Task: estimate the TASK result for the oxygen vacancy with an added hydrogen atom near the interface of monoclinic HfO2(001) deposited on amorphous SiO2 (d = 0.2 Å from interface 1 into m-HfO2) (remark: one site in one model; a metastable level in HSE06; the passivant doesn't stay bonded at the defect; includes a wider rearrangement of the stack; its depth differs with its charge; the same calculation in HSE06 missed its lab check).
Answer: transition level above valence band of monoclinic HfO2 (+3/+2) 4.38 eV